HSE06 run on AcGaF6 (R-3m, no. 166), pressure: 8 GPa (remark: without LO-TO splitting) finished: highest zone-center phonon frequency = 625 cm⁻¹
HSE06 run on Ta2CrCo (I4/mmm, no. 139) finished: volume = 14.6 Å³ per atom
MACE-MPA-0 (machine-learned potential) run on Na2TiSe3 (Imm2, no. 44) (remark: without LO-TO splitting) finished: highest zone-center phonon frequency = 343 cm⁻¹
r2SCAN run on YPd3P (I4mm, no. 107) finished: elastic constant C33 = 219.9 GPa, elastic constant C44 = 48.92 GPa, Poisson's ratio (Hill average) = 0.360, longitudinal speed of sound in a polycrystal = 4.905 km/s, transverse speed of sound in a polycrystal = 2.296 km/s, elastic Debye temperature = 297.8 K
HSE06 run on ZrVSn (P4/nmm, no. 129) finished: volume = 19.3 Å³ per atom
GW (G0W0@HSE06) run on K2CaSnS4 (P2/m, no. 10) finished: calculated smallest direct gap = 2.250 eV
r2SCAN run on Mo3Rh (Fm-3m, no. 225) finished: lowest optical phonon at the zone centre (negative if imaginary) = -128.1 cm⁻¹
HSE06 run on BaReN3 (Cmcm, no. 63) finished: volume = 16.1 Å³ per atom